First-principles data

formula; space group; method; remark; result
Pt7Co; I4/mmm; PBEsol+DMFT; not the ground state; "largest local d moment surviving at long times in the paramagnet 1.895 Bohr magnetons; maximum equal-time d-shell moment 2.013 Bohr magnetons"
W2RuB2; P4/mbm; PBEsol+DMFT; -; "largest local d moment surviving at long times in the paramagnet 0.086 Bohr magnetons; maximum equal-time d-shell moment 1.520 Bohr magnetons; quasi-particle mass in units of the bare band mass 1.039"